Task: estimate the DFT-HSE06 result for Rh substituting for Si in Bi2Si3O9 (space group P63/m) (1 in 6).
Answer: lattice constant c 9.737 Å and ΔV_atom/V_atom -0.305 %